Calculated properties

Calculations on hafnium zirconium sulfide (HfZrS₆) (Pm) with PBE (remark: doubtful: it includes the strain energy of another functional's geometry) yield an energy of mixing from HfS3 and ZrS3 in the P21/m structure of 0.264 meV/atom.